Relaxed structures from a DFT study of these cases:
- a Si dangling bond (backed by three C) with As in place of the Si near the interface of SiO2 on the polar faces of 4H-SiC
- a Si dangling bond (backed by three C) near the interface of SiO2 on the polar faces of 4H-SiC

They can include metastable forms and reference structures, such as a clean host or a free molecule. Learned potentials proposed many of the starting structures, and made any amorphous part.

A periodic cell (AsC91H7O63Si119, charge -2), relaxed in r2SCAN:
281
Lattice="11.0972 0 0 -0.4268 11.089 0 -0.8096 0.6209 25.9901" pbc="T T T"
C 4.059 4.643 0.49
C 4.934 1.642 0.633
C 3.17 7.639 0.62
C 7.96 1.056 0.734
C 1.891 2.393 0.75
C 0.975 5.309 0.726
C 6.16 6.87 0.692
C 8.277 9.037 0.694
C 10.851 0.118 0.753
C 10.013 3.064 0.771
C 7.031 3.901 0.769
C 9.182 6.074 0.805
C 0.184 8.297 0.796
C 5.304 9.825 0.777
C 2.316 10.573 0.75
Si 3.632 2.906 1.232
Si 2.763 5.863 1.17
Si 6.588 2.189 1.347
Si 5.732 5.135 1.297
Si 4.879 8.092 1.336
Si 1.895 8.83 1.338
Si 7.035 10.33 1.276
Si 1.457 0.675 1.38
Si 0.606 3.581 1.384
Si 8.736 4.326 1.38
Si -0.228 6.594 1.434
Si 7.854 7.33 1.35
Si 9.982 9.508 1.377
Si 4.033 11.054 1.356
Si 9.64 1.374 1.492
C 2.752 5.845 3.119
C 6.589 2.153 3.228
C 3.615 2.901 3.161
C 5.725 5.115 3.192
C 7.874 7.321 3.23
C 4.875 8.077 3.213
C 1.904 8.806 3.225
C 7.033 10.31 3.188
C 4.034 11.042 3.234
C 1.468 0.668 3.257
C 9.598 1.394 3.325
C 0.615 3.612 3.256
C 8.734 4.358 3.253
C -0.225 6.578 3.282
C 9.997 9.528 3.257
Si 5.306 3.386 3.832
Si 2.333 4.126 3.82
Si 4.446 6.344 3.815
Si 1.495 7.068 3.849
Si 6.586 8.572 3.833
Si 6.173 0.427 3.857
Si 3.18 1.178 3.853
Si 0.207 1.896 3.907
Si 8.293 2.629 3.887
Si 10.445 4.845 3.886
Si 7.434 5.594 3.851
Si 9.579 7.806 3.882
Si 3.606 9.309 3.861
Si 0.618 10.026 3.876
Si 8.72 10.757 3.893
C 5.306 3.367 5.74
C 2.338 4.111 5.732
C 7.437 5.584 5.743
C 4.446 6.329 5.725
C 1.487 7.061 5.744
C 6.585 8.55 5.736
C 6.164 0.405 5.751
C 3.179 1.157 5.758
C 0.195 1.885 5.79
C 8.291 2.622 5.768
C 10.436 4.838 5.767
C 9.578 7.795 5.768
C 3.601 9.289 5.756
C 0.616 10.016 5.773
C 8.719 10.744 5.777
Si 1.477 0.658 6.402
Si 9.573 1.386 6.386
Si 6.582 2.127 6.377
Si 3.607 2.88 6.383
Si 0.635 3.619 6.381
Si 8.721 4.351 6.37
Si 5.725 5.1 6.359
Si 2.754 5.832 6.38
Si -0.22 6.567 6.373
Si 7.858 7.316 6.364
Si 4.879 8.055 6.371
Si 1.903 8.786 6.387
Si 10.005 9.521 6.398
Si 7.009 10.268 6.394
Si 4.032 11.011 6.388
C 5.726 5.111 8.247
C 7.862 7.33 8.245
C 1.477 0.668 8.295
C 9.574 1.393 8.264
C 6.579 2.126 8.265
C 3.611 2.886 8.287
C 0.64 3.627 8.264
C 8.728 4.357 8.253
C 2.757 5.84 8.283
C -0.215 6.582 8.253
C 4.884 8.063 8.27
C 1.905 8.795 8.283
C 10.009 9.535 8.286
C 7.012 10.277 8.29
C 4.032 11.02 8.289
Si 6.992 3.859 8.845
Si 9.161 6.112 8.84
Si 7.872 0.918 8.919
Si 4.88 1.651 8.942
Si 1.908 2.401 8.926
Si 10.035 3.11 8.86
Si 4.033 4.609 8.921
Si 1.05 5.348 8.916
Si 6.162 6.832 8.894
Si 3.186 7.565 8.921
Si 0.197 8.304 8.909
Si 8.295 9.047 8.909
Si 5.307 9.784 8.922
Si 2.329 10.523 8.921
Si -0.666 11.266 8.912
C 10.048 3.107 10.724
C 6.991 3.859 10.702
C 9.164 6.125 10.694
C 7.879 0.931 10.836
C 1.91 2.417 10.834
C 4.038 4.617 10.826
C 1.051 5.351 10.832
C 6.168 6.837 10.796
C 3.192 7.575 10.832
C 0.197 8.304 10.802
C 8.295 9.055 10.804
C 5.309 9.791 10.832
C 2.327 10.53 10.813
C -0.667 11.278 10.805
C 4.883 1.654 10.868
Si 8.734 4.365 11.131
Si 1.472 0.682 11.415
Si 5.77 5.094 11.402
Si -0.255 6.573 11.42
Si 7.886 7.305 11.403
Si 1.895 8.798 11.433
Si 10.014 9.546 11.406
Si 7.021 10.286 11.446
Si 9.593 1.434 11.461
Si 6.602 2.176 11.459
Si 3.607 2.905 11.497
Si 0.601 3.626 11.468
Si 2.763 5.851 11.463
Si 4.9 8.063 11.47
Si 4.02 11.005 11.478
C 8.737 4.34 12.861
C 1.476 0.678 13.279
C 5.816 5.076 13.286
C -0.31 6.534 13.316
C 7.891 7.273 13.304
C 1.883 8.813 13.308
C 10.013 9.564 13.283
C 7.018 10.281 13.342
C 9.583 1.456 13.442
C 6.616 2.178 13.399
C 0.565 3.627 13.424
C 2.801 5.832 13.357
C 4.913 8.056 13.42
C 4.022 10.983 13.407
C 3.583 2.912 13.465
Si 7.63 5.441 13.832
Si 8.351 2.871 13.918
Si 10.197 4.792 13.892
Si 4.558 6.296 13.926
Si 9.581 7.823 13.854
Si 0.613 10.052 13.898
Si 8.727 10.786 13.94
Si 6.169 0.431 13.968
Si 3.162 1.146 13.963
Si 0.223 1.877 13.992
Si 5.342 3.411 13.965
Si 2.255 4.177 14.043
Si 6.655 8.528 13.975
Si 3.563 9.229 14.036
As 1.407 7.063 14.195
C 8.713 4.397 15.185
O 9.528 7.956 15.495
O 6.043 0.433 15.591
O 2.958 1.027 15.603
O 5.475 3.623 15.612
O 4.777 6.174 15.569
O 6.976 8.575 15.617
O 0.665 10.213 15.553
O 8.727 10.53 15.581
O 0.423 1.662 15.667
O 2.038 4.436 15.677
O 3.336 8.974 15.669
Si 8.477 9.017 16.138
Si 1.529 0.551 16.224
H 8.692 4.437 16.271
Si 5.178 4.923 16.527
Si 6.198 0.747 17.146
H 10.375 1.734 17.066
Si 2.395 5.142 17.094
O 2.398 6.761 17.067
Si 3.058 8.247 17.102
O 7.419 1.786 17.334
O 3.882 4.617 17.454
O 4.861 1.455 17.749
O 6.279 5.277 17.659
O 8.739 8.969 17.712
O 4.515 8.158 17.799
O 1.223 11.511 17.832
O 9.998 1.534 17.937
O 6.048 10.404 17.874
O 2.08 9.104 18.076
O 1.49 4.596 18.325
Si 8.592 2.152 18.382
O 8.713 3.773 18.532
Si 5.551 9.059 18.636
O 8.932 6.488 18.707
Si 8.373 7.996 18.942
Si 1.467 10.329 18.939
Si 4.539 2.217 19.146
O 6.76 8.069 19.051
Si 5.871 5.037 19.249
O 2.978 2.609 19.279
O 5.478 3.481 19.418
Si 8.688 5.081 19.489
Si 1.871 3.718 19.647
O 0.047 10.022 19.641
H 4.827 5.936 19.729
O 8.157 1.446 19.774
O 4.824 9.547 19.981
O 7.213 5.23 20.141
O 0.513 3.013 20.187
O 2.487 10.671 20.177
O 4.95 1.162 20.291
O 9.03 8.596 20.278
O 9.789 4.881 20.648
Si 4.042 10.764 20.677
Si 10.082 9.697 20.817
O 2.427 4.662 20.871
Si 8.66 1.171 21.28
Si -0.525 3.614 21.294
O 9.248 10.993 21.31
O 9.515 2.483 21.717
O 1.047 6.705 21.744
O -0.229 9.03 22.064
O 7.337 0.939 22.2
Si 1.651 5.258 22.175
O 4.518 10.667 22.221
O 0.41 4.225 22.488
Si 0.198 7.645 22.76
Si 5.614 11.532 23.072
O 9.968 6.806 23.196
O 2.534 5.519 23.499
O 5.204 1.583 23.812
O 1.155 7.928 24.033
O 8.849 4.469 24.08
O 4.109 3.712 24.203
O 2.615 1.597 24.349
O 9.755 2.039 24.305
O 5.075 6.007 24.293
O 3.938 8.203 24.262
O 6.672 8.263 24.264
O 2.38 10.131 24.317
O 8.703 10.39 24.316
O 6.16 10.665 24.301
O -0.003 11.252 24.322
Si 9.593 5.888 24.474
Si 3.68 5.186 24.611
Si 4.067 2.219 24.751
Si 5.319 7.526 24.823
Si 2.444 8.58 24.773
Si 7.316 9.682 24.839
Si 1.496 11.334 24.905
Si 9.63 11.636 24.889
Si 8.795 3.136 25.045
O 7.436 2.164 25.314
O -0.089 5.686 25.277
O 8.546 6.777 25.341
H 0.999 3.028 25.645
H 6.255 4.508 25.665
H -0.649 8.871 25.691
H 4.462 10.457 25.676

A periodic cell (AsC91H7O63Si119), relaxed in r2SCAN:
281
Lattice="11.0972 0 0 -0.4268 11.089 0 -0.8096 0.6209 25.9901" pbc="T T T"
C 4.06 4.633 0.5
C 4.932 1.632 0.643
C 3.17 7.623 0.622
C 7.961 1.038 0.731
C 0.972 5.298 0.722
C 6.158 6.86 0.695
C 8.276 9.025 0.696
C 10.85 0.109 0.757
C 1.886 2.379 0.754
C 10.014 3.049 0.779
C 7.033 3.887 0.772
C 9.183 6.064 0.809
C 0.183 8.286 0.797
C 5.303 9.813 0.777
C 2.317 10.557 0.752
Si 3.626 2.896 1.229
Si 2.754 5.851 1.165
Si 6.596 2.172 1.342
Si 5.738 5.127 1.289
Si 7.854 7.319 1.346
Si 4.877 8.082 1.327
Si 1.895 8.816 1.337
Si 7.033 10.318 1.265
Si 1.459 0.658 1.373
Si 0.605 3.576 1.378
Si 8.738 4.315 1.384
Si -0.225 6.582 1.43
Si 9.983 9.497 1.371
Si 4.033 11.04 1.357
Si 9.633 1.362 1.489
C 2.751 5.84 3.121
C 6.595 2.148 3.23
C 3.62 2.896 3.158
C 5.729 5.109 3.19
C 7.876 7.316 3.229
C 4.878 8.069 3.212
C 1.905 8.802 3.227
C 7.035 10.309 3.187
C 4.035 11.033 3.236
C 1.469 0.666 3.255
C 9.603 1.385 3.325
C 0.619 3.606 3.257
C 8.736 4.353 3.258
C -0.221 6.569 3.284
C 10 9.518 3.254
Si 5.31 3.384 3.838
Si 2.341 4.123 3.817
Si 4.449 6.338 3.82
Si 1.497 7.069 3.847
Si 6.592 8.568 3.833
Si 6.172 0.426 3.856
Si 3.185 1.176 3.852
Si 0.211 1.893 3.916
Si 8.299 2.63 3.886
Si 10.446 4.841 3.888
Si 7.439 5.592 3.85
Si 9.582 7.802 3.885
Si 3.607 9.304 3.861
Si 0.619 10.023 3.876
Si 8.727 10.748 3.894
C 5.314 3.378 5.74
C 2.344 4.123 5.731
C 7.444 5.593 5.743
C 4.455 6.341 5.726
C 1.494 7.071 5.745
C 6.591 8.563 5.734
C 6.171 0.415 5.751
C 3.185 1.17 5.756
C 0.202 1.895 5.792
C 8.299 2.63 5.767
C 10.444 4.848 5.768
C 9.586 7.805 5.768
C 3.608 9.301 5.757
C 0.623 10.027 5.772
C 8.726 10.753 5.776
Si 1.483 0.666 6.402
Si 9.58 1.393 6.386
Si 6.587 2.136 6.376
Si 3.614 2.891 6.384
Si 0.641 3.627 6.381
Si 8.729 4.359 6.372
Si 5.731 5.109 6.359
Si 2.764 5.842 6.381
Si -0.215 6.576 6.372
Si 7.866 7.325 6.363
Si 4.886 8.064 6.37
Si 1.908 8.796 6.389
Si 10.012 9.529 6.399
Si 7.017 10.276 6.394
Si 4.038 11.024 6.388
C 5.729 5.111 8.244
C -0.211 6.582 8.25
C 7.864 7.332 8.241
C 1.481 0.67 8.293
C 9.579 1.391 8.259
C 6.584 2.127 8.26
C 3.615 2.885 8.284
C 0.646 3.629 8.261
C 8.733 4.358 8.251
C 2.761 5.841 8.281
C 4.888 8.063 8.267
C 1.908 8.796 8.281
C 10.014 9.535 8.285
C 7.016 10.279 8.287
C 4.036 11.02 8.286
Si 6.995 3.858 8.841
Si 9.165 6.115 8.834
Si 7.876 0.918 8.918
Si 4.885 1.652 8.939
Si 1.912 2.401 8.926
Si 10.041 3.107 8.855
Si 4.036 4.608 8.919
Si 1.054 5.347 8.916
Si 6.166 6.831 8.892
Si 3.19 7.566 8.92
Si 0.2 8.3 8.908
Si 8.299 9.046 8.908
Si 5.311 9.784 8.924
Si 2.333 10.522 8.92
Si -0.662 11.266 8.912
C 10.053 3.096 10.718
C 6.988 3.85 10.694
C 9.167 6.122 10.685
C 7.88 0.923 10.831
C 1.909 2.41 10.834
C 4.04 4.609 10.825
C 1.053 5.344 10.828
C 6.168 6.83 10.791
C 3.194 7.568 10.828
C 0.196 8.296 10.802
C 8.297 9.046 10.804
C 5.311 9.784 10.829
C 2.328 10.522 10.809
C -0.666 11.274 10.805
C 4.883 1.651 10.868
Si 8.736 4.357 11.113
Si 1.474 0.675 11.416
Si 5.772 5.092 11.396
Si -0.247 6.564 11.417
Si 7.884 7.299 11.398
Si 1.897 8.792 11.433
Si 10.015 9.543 11.408
Si 7.022 10.28 11.448
Si 9.589 1.427 11.46
Si 6.607 2.165 11.457
Si 3.604 2.901 11.501
Si 0.606 3.623 11.464
Si 2.763 5.846 11.464
Si 4.902 8.061 11.47
Si 4.023 10.999 11.482
C 8.74 4.339 12.839
C 1.477 0.682 13.274
C 5.82 5.079 13.279
C -0.305 6.532 13.317
C 7.896 7.272 13.297
C 1.888 8.82 13.303
C 10.017 9.56 13.28
C 7.022 10.281 13.338
C 9.585 1.454 13.441
C 6.62 2.179 13.393
C 0.567 3.628 13.42
C 2.807 5.833 13.353
C 4.918 8.057 13.416
C 4.024 10.986 13.404
C 3.588 2.915 13.465
Si 7.637 5.437 13.813
Si 8.354 2.878 13.895
Si 10.192 4.787 13.873
Si 4.565 6.298 13.932
Si 9.584 7.821 13.867
Si 0.616 10.057 13.9
Si 8.729 10.781 13.944
Si 6.171 0.431 13.972
Si 3.165 1.147 13.97
Si 0.226 1.877 14.004
Si 5.347 3.413 13.975
Si 2.257 4.181 14.048
Si 6.659 8.53 13.976
Si 3.566 9.232 14.043
As 1.424 7.075 14.187
C 8.715 4.4 15.165
O 9.532 7.955 15.499
O 0.666 10.219 15.548
O 6.051 0.435 15.587
O 2.958 1.028 15.603
O 5.494 3.63 15.61
O 4.799 6.176 15.564
O 6.983 8.571 15.611
O 8.73 10.528 15.578
O 0.43 1.666 15.667
O 2.006 4.459 15.667
O 3.337 8.97 15.665
Si 8.479 9.018 16.149
Si 1.532 0.552 16.235
H 8.692 4.439 16.251
Si 5.181 4.925 16.535
H 10.392 1.752 17.101
Si 2.386 5.145 17.096
O 2.401 6.762 17.055
Si 3.06 8.248 17.11
Si 6.209 0.743 17.151
O 7.437 1.778 17.321
O 3.873 4.605 17.429
O 4.873 1.453 17.749
O 6.276 5.282 17.664
O 8.743 8.969 17.718
O 4.518 8.16 17.798
O 1.222 11.511 17.837
O 6.058 10.395 17.865
O 10.004 1.527 17.959
O 2.077 9.107 18.07
O 1.49 4.594 18.327
Si 8.595 2.152 18.387
O 8.715 3.775 18.517
Si 5.558 9.056 18.638
O 8.94 6.485 18.7
Si 8.378 7.989 18.947
Si 1.468 10.327 18.946
O 6.764 8.061 19.047
Si 4.547 2.216 19.147
O 2.986 2.61 19.273
Si 5.879 5.038 19.259
O 5.485 3.481 19.413
Si 8.697 5.078 19.483
Si 1.876 3.712 19.649
O 0.05 10.018 19.647
H 4.83 5.933 19.736
O 8.145 1.454 19.779
O 4.836 9.55 19.983
O 7.225 5.228 20.142
O 0.523 3.001 20.192
O 2.492 10.667 20.178
O 4.955 1.162 20.295
O 9.033 8.589 20.284
O 9.8 4.873 20.64
Si 4.047 10.763 20.675
Si 10.08 9.695 20.818
O 2.43 4.659 20.874
Si 8.66 1.171 21.279
Si -0.52 3.606 21.291
O 9.244 10.99 21.311
O 9.518 2.48 21.724
O 1.05 6.706 21.75
O -0.236 9.032 22.074
O 7.344 0.936 22.213
Si 1.649 5.254 22.172
O 4.515 10.666 22.225
O 0.407 4.224 22.492
Si 0.192 7.643 22.755
Si 5.618 11.522 23.068
O 9.965 6.798 23.2
O 2.531 5.516 23.505
O 5.217 1.569 23.833
O 1.141 7.92 24.045
O 8.834 4.46 24.095
O 4.105 3.7 24.22
O 9.767 2.032 24.313
O 5.081 5.988 24.308
O 3.936 8.18 24.265
O 6.678 8.244 24.275
O 2.389 10.116 24.331
O 8.707 10.376 24.328
O 6.158 10.65 24.304
O -0.001 11.234 24.328
O 2.618 1.584 24.364
Si 9.591 5.878 24.468
Si 3.678 5.177 24.604
Si 4.071 2.205 24.749
Si 5.321 7.511 24.817
Si 2.442 8.561 24.763
Si 7.316 9.669 24.832
Si 1.498 11.318 24.9
Si 9.633 11.625 24.883
Si 8.799 3.122 25.041
O 7.447 2.139 25.321
O -0.092 5.664 25.281
O 8.55 6.764 25.35
H 0.994 3.012 25.648
H 6.255 4.496 25.667
H -0.646 8.86 25.692
H 4.462 10.445 25.675

A periodic cell (AsC91H7O63Si119, charge +2), relaxed in r2SCAN:
281
Lattice="11.0972 0 0 -0.4268 11.089 0 -0.8096 0.6209 25.9901" pbc="T T T"
C 4.063 4.633 0.497
C 4.934 1.633 0.642
C 3.175 7.625 0.618
C 7.966 1.04 0.724
C 0.972 5.296 0.713
C 6.164 6.861 0.693
C 8.281 9.027 0.692
C 2.322 10.56 0.75
C 10.855 0.11 0.753
C 1.889 2.381 0.753
C 10.016 3.047 0.775
C 7.035 3.886 0.77
C 9.192 6.061 0.8
C 0.19 8.288 0.795
C 5.308 9.815 0.776
Si 3.629 2.899 1.225
Si 2.76 5.857 1.16
Si 6.595 2.173 1.339
Si 5.74 5.13 1.284
Si 7.855 7.326 1.344
Si 4.881 8.086 1.323
Si 1.902 8.821 1.333
Si 7.035 10.321 1.26
Si 1.462 0.66 1.369
Si 0.605 3.575 1.375
Si 8.739 4.313 1.381
Si -0.22 6.592 1.43
Si 9.986 9.501 1.367
Si 4.035 11.043 1.353
Si 9.637 1.363 1.486
C 2.756 5.842 3.121
C 6.601 2.148 3.23
C 3.626 2.897 3.159
C 5.734 5.109 3.19
C 7.884 7.316 3.229
C 4.885 8.07 3.212
C 1.912 8.804 3.227
C 7.041 10.309 3.186
C 4.041 11.034 3.237
C 1.475 0.667 3.255
C 9.608 1.387 3.325
C 0.624 3.608 3.258
C 8.742 4.355 3.257
C -0.215 6.57 3.284
C 10.007 9.52 3.253
Si 3.191 1.178 3.848
Si 5.315 3.386 3.835
Si 2.347 4.125 3.812
Si 7.444 5.593 3.847
Si 4.455 6.34 3.815
Si 1.505 7.073 3.843
Si 6.598 8.571 3.829
Si 6.177 0.427 3.854
Si 0.216 1.894 3.913
Si 8.304 2.631 3.883
Si 10.45 4.842 3.884
Si 9.588 7.806 3.882
Si 3.613 9.307 3.857
Si 0.626 10.027 3.871
Si 8.732 10.75 3.891
C 5.321 3.38 5.742
C 2.35 4.125 5.732
C 7.45 5.595 5.746
C 4.462 6.342 5.727
C 1.501 7.073 5.747
C 6.6 8.564 5.736
C 6.178 0.417 5.754
C 3.192 1.172 5.758
C 0.209 1.896 5.794
C 8.305 2.632 5.77
C 10.45 4.849 5.769
C 9.593 7.807 5.771
C 3.616 9.303 5.759
C 0.63 10.029 5.773
C 8.732 10.754 5.777
Si 1.49 0.668 6.397
Si 9.587 1.395 6.382
Si 6.594 2.138 6.374
Si 3.622 2.892 6.378
Si 0.648 3.627 6.374
Si 8.736 4.361 6.369
Si 5.738 5.109 6.356
Si 2.771 5.842 6.372
Si -0.209 6.578 6.363
Si 7.874 7.326 6.36
Si 4.894 8.066 6.364
Si 1.916 8.798 6.38
Si 10.019 9.532 6.393
Si 7.024 10.278 6.391
Si 4.045 11.026 6.384
C 5.739 5.114 8.25
C 7.875 7.333 8.248
C 1.489 0.671 8.297
C 9.586 1.393 8.261
C 6.592 2.13 8.264
C 3.623 2.888 8.288
C 0.653 3.628 8.263
C 8.742 4.361 8.258
C 2.77 5.843 8.285
C -0.203 6.583 8.254
C 4.899 8.066 8.269
C 1.917 8.798 8.285
C 10.021 9.537 8.288
C 7.025 10.282 8.29
C 4.044 11.023 8.292
Si 7.005 3.86 8.841
Si 9.174 6.115 8.828
Si 7.883 0.921 8.917
Si 4.895 1.655 8.938
Si 1.921 2.402 8.922
Si 10.048 3.106 8.851
Si 4.047 4.608 8.909
Si 1.062 5.344 8.898
Si 6.176 6.833 8.891
Si 3.203 7.569 8.903
Si 0.205 8.305 8.892
Si 8.305 9.05 8.906
Si 5.321 9.788 8.92
Si 2.341 10.526 8.909
Si -0.656 11.269 8.909
C 10.061 3.097 10.72
C 6.999 3.853 10.701
C 9.176 6.122 10.7
C 7.886 0.928 10.835
C 1.919 2.411 10.836
C 4.056 4.607 10.837
C 1.064 5.343 10.834
C 6.179 6.834 10.797
C 3.207 7.571 10.83
C 0.204 8.299 10.808
C 8.306 9.049 10.809
C 5.322 9.79 10.83
C 2.338 10.527 10.819
C -0.659 11.277 10.808
C 4.892 1.656 10.872
Si 8.747 4.352 11.118
Si 1.477 0.68 11.417
Si 5.791 5.097 11.4
Si 2.78 5.845 11.41
Si -0.236 6.566 11.368
Si 7.892 7.309 11.404
Si 1.909 8.798 11.384
Si 10.015 9.553 11.409
Si 7.031 10.287 11.45
Si 9.593 1.427 11.462
Si 6.615 2.169 11.463
Si 3.612 2.895 11.507
Si 0.611 3.612 11.46
Si 4.923 8.071 11.467
Si 4.04 11.006 11.482
C 8.751 4.344 12.847
C 1.486 0.68 13.275
C 5.834 5.082 13.282
C 7.915 7.273 13.305
C 1.905 8.828 13.321
C 10.023 9.563 13.284
C 7.03 10.288 13.341
C 9.59 1.455 13.445
C 6.624 2.188 13.403
C 0.574 3.619 13.413
C 2.833 5.822 13.369
C -0.291 6.526 13.374
C 4.935 8.07 13.412
C 4.032 10.995 13.4
C 3.594 2.917 13.472
Si 7.651 5.44 13.827
Si 8.357 2.874 13.905
Si 10.202 4.751 13.897
Si 4.621 6.32 13.944
As 1.472 7.064 13.906
Si 9.578 7.849 13.897
Si 0.6 10.079 13.914
Si 6.181 0.44 13.982
Si 3.172 1.147 13.984
Si 0.228 1.869 14.012
Si 5.352 3.421 13.997
Si 6.678 8.543 13.986
Si 8.728 10.788 13.959
Si 2.253 4.144 14.06
Si 3.615 9.258 14.057
C 8.722 4.394 15.178
O 9.542 7.97 15.522
O 6.041 0.439 15.587
O 2.958 1.028 15.61
O 5.472 3.661 15.625
O 4.839 6.217 15.562
O 6.99 8.573 15.614
O 0.672 10.219 15.552
O 8.736 10.53 15.587
O 0.438 1.668 15.666
O 1.967 4.466 15.652
O 3.338 9.022 15.659
Si 8.475 9.029 16.18
Si 1.533 0.556 16.256
H 8.713 4.436 16.264
Si 5.18 4.964 16.555
O 2.31 6.816 16.828
H 10.387 1.789 17.129
Si 2.345 5.197 17.066
Si 3.027 8.275 17.09
Si 6.191 0.734 17.162
O 7.424 1.762 17.325
O 3.838 4.71 17.411
O 4.852 1.446 17.742
O 6.268 5.299 17.684
O 8.721 8.973 17.743
O 4.465 8.126 17.797
O 6.016 10.365 17.838
O 1.212 11.504 17.848
O 9.986 1.524 17.966
O 2.034 9.095 18.06
O 1.469 4.688 18.319
Si 8.575 2.151 18.399
O 8.696 3.776 18.516
Si 5.514 9.038 18.634
O 8.906 6.485 18.705
O 6.724 8.048 19.039
Si 8.341 7.984 18.97
Si 1.43 10.312 18.962
Si 4.508 2.222 19.131
O 2.953 2.656 19.194
Si 5.864 5.038 19.284
O 5.457 3.482 19.385
Si 8.678 5.076 19.494
Si 1.86 3.757 19.623
O 0.003 9.997 19.63
O 8.123 1.45 19.784
H 4.814 5.931 19.759
O 4.787 9.554 19.962
O 0.508 3.041 20.152
O 7.209 5.213 20.163
O 2.448 10.644 20.192
O 4.88 1.173 20.292
O 8.985 8.587 20.308
O 9.785 4.885 20.644
Si 4.008 10.763 20.677
Si 10.049 9.689 20.824
O 2.432 4.675 20.856
Si 8.652 1.175 21.283
Si -0.524 3.616 21.279
O 9.231 10.992 21.317
O 9.522 2.482 21.711
O 1.053 6.713 21.744
O -0.245 9.033 22.069
O 7.336 0.947 22.218
Si 1.652 5.26 22.162
O 4.511 10.666 22.215
O 0.413 4.225 22.478
Si 0.194 7.648 22.748
Si 5.612 11.518 23.063
O 9.968 6.799 23.195
O 2.533 5.516 23.498
O 5.214 1.557 23.842
O 1.142 7.927 24.04
O 8.833 4.462 24.095
O 4.113 3.701 24.219
O 9.766 2.03 24.307
O 5.087 5.987 24.308
O 3.943 8.182 24.262
O 6.693 8.234 24.278
O 2.401 10.123 24.33
O 8.711 10.373 24.326
O 6.155 10.638 24.296
O 0.002 11.229 24.327
O 2.611 1.594 24.367
Si 9.593 5.878 24.455
Si 3.682 5.178 24.591
Si 4.07 2.205 24.744
Si 5.327 7.511 24.808
Si 2.447 8.564 24.751
Si 7.319 9.667 24.822
Si 1.502 11.32 24.892
Si 9.636 11.623 24.873
Si 8.8 3.12 25.033
O 7.447 2.136 25.323
O -0.093 5.678 25.284
O 8.562 6.767 25.355
H 0.997 3.015 25.647
H 6.257 4.494 25.665
H -0.639 8.861 25.689
H 4.466 10.447 25.673
